Task: estimate the DD-RSH-CAM result for Gd substituting for Cd in zinc-blende CdTe (F-43m) (1 in 16).
Answer: calculated largest gap near EF 1.504 eV, total spin moment per cell 6 μB and largest single-site spin moment (m_max) 6.997 μB
In the lab, undoped CdTe (β, F-43m) shows a band gap of 1.44 eV (300 K).

Task: estimate the r2SCAN result for a neutral native I interstitial (Iᵢ) in trigonal ScPbIO₆ (P312, trigonal) (27-atom cell).
Answer: calculated largest gap near EF 0.789 eV and calculated energy gap between occupied and unoccupied states 0.257 eV

Q: What does HSE06+D3(BJ) give for a neutral Y vacancy (V_Y) (site 1 of 2) in trigonal Y₂H₂ClI₃ (P3m1, trigonal) (32-atom cell)?
A: The calculated largest gap near EF is 3.301 eV, the calculated energy gap between occupied and unoccupied states is 0.000 eV and the largest single-site spin moment (m_max) is 0.124 μB.

Q: What does RS-DDH give for monoclinic Ag₂PdO₂ (C2/m, monoclinic)?
A: The calculated largest gap near EF is 1.199 eV and the calculated energy gap between occupied and unoccupied states is 1.199 eV.

Q: What does HSE12s give for a neutral Al-on-Ga antisite defect (Al_Ga) (site 3 of 5) in orthorhombic ordered Ga₀.₈₇₅Al₀.₁₂₅Sb (Pmm2, orthorhombic) (32-atom cell)?
A: The calculated largest gap near EF is 1.027 eV and the calculated energy gap between occupied and unoccupied states is 1.027 eV.

Q: What does HSE06 give for a neutral native Te interstitial (Teᵢ) in tetragonal Cd₃Se₂Te (I4̄m2, tetragonal) (30-atom cell)?
A: The calculated largest gap near EF is 1.226 eV and the calculated energy gap between occupied and unoccupied states is 1.226 eV.

Q: What does MS0 give for an In dopant on a W site (In_W) in a sheet of ordered W₀.₅Mo₀.₅S₀.₅Se₁.₅ (1 in 6) (remark: doubtful)?
A: The calculated largest gap near EF is 0.287 eV and the calculated energy gap between occupied and unoccupied states is 0.287 eV.

Task: estimate the HSE06 result for a neutral B vacancy (V_B) (site 1 of 3) in monoclinic Al₂B₅N₇ (Cm, monoclinic) (42-atom cell) (remark: doubtful).
Answer: calculated largest gap near EF 1.757 eV

Q: What does HSE06 give for a Cd dopant on a Ga site (Cd_Ga) (site 3 of 4) in trigonal InGa₂P₃ (P3m1, trigonal) (1 in 12)?
A: The calculated largest gap near EF is 1.624 eV and the calculated energy gap between occupied and unoccupied states is 0.000 eV.

Q: What does r2SCAN give for a Si dopant on a B site (Si_B) in orthorhombic Li₂B₂S₅ (Cmcm, orthorhombic) (1 in 8) (remark: doubtful)?
A: The calculated largest gap near EF is 1.167 eV.

Task: estimate the PBEsol result for a Be dopant on a Pt site (Be_Pt) in half-Heusler TiPtGe (1 in 8).
Answer: calculated largest gap near EF 0.679 eV and calculated energy gap between occupied and unoccupied states 0.000 eV

Q: What does r2SCAN give for a neutral Ba vacancy (V_Ba) (site 1 of 3) in orthorhombic ordered BaSe₀.₂₅Te₀.₇₅ (Pmmm, orthorhombic) (32-atom cell) (remark: doubtful: the moment doesn't fit the electron count, so bands are partly filled on this k-mesh)?
A: The calculated largest gap near EF is 1.994 eV and the calculated energy gap between occupied and unoccupied states is 0.000 eV.

Task: estimate the PBEsol result for a Pb dopant on a Cd site (Pb_Cd) in zinc-blende cadmium sulfide (F4̄3m, cubic) (1 in 16).
Answer: calculated largest gap near EF 0.913 eV and calculated energy gap between occupied and unoccupied states 0.913 eV
As measured, undoped CdS (sphalerite, F-43m) has a band gap of 2.42 eV (298 K).

Task: estimate the LC-ωPBE result for CdZn2STe2 (C222).
Answer: calculated largest gap near EF 5.083 eV and calculated energy gap between occupied and unoccupied states 5.083 eV

Task: estimate the DD-RSH-CAM result for a neutral native O interstitial (Oᵢ) in cubic ordered Hf₀.₇₅Ti₀.₂₅O₂ (P4̄3m, cubic) (24-atom cell).
Answer: calculated largest gap near EF 6.064 eV and calculated energy gap between occupied and unoccupied states 6.064 eV

Task: estimate the PBEsol result for triclinic Ga₁₂Al₉Ge₂P₁₉ (P1, triclinic) (close pair).
Answer: calculated largest gap near EF 0.566 eV and calculated energy gap between occupied and unoccupied states 0.273 eV